Calculated properties

Compound  Space group  Case  Theory  Remark  Result
HfB2  P6/mmm  Nb migration by the interstitial mechanism  optB86b-vdW on r2SCAN geometries  not checked against measurements; may not be converged with the cell's size  dissolution energy of Nb at the rate-limiting saddle point (reference: bulk niobium) 15.74 eV
TaN  P6̄2m, no. 189  Rh diffusing interstitially  optB86b-vdW on r2SCAN geometries  not checked against measurements; may not be converged with the cell's size  dissolution energy of Rh at the rate-limiting saddle point (reference: bulk rhodium) 9.46 eV